Calculated properties

Compound, Symmetry, Case, Theory, Remark, Volume per atom [Å³/atom]
Nb2CrFe3, "P6_3/mmc, #194", +1.2% uniaxial strain along [0001], PET-OMat-S (machine-learned potential), -, 13.2
SrNiGe2, "Cmcm, #63", +1.2% biaxial strain in the (010) plane, PBEsol, -, 19.5
AgSb2PSe2, I-4m2, -, PET-OMat-S (machine-learned potential), doubtful: it relaxed to a cell whose proportions differ from the given one's by over 8%, 29.3
NbPd2, "Immm, #71", +2.4% biaxial strain in the (001) plane, PET-OMat-S (machine-learned potential), -, 16.5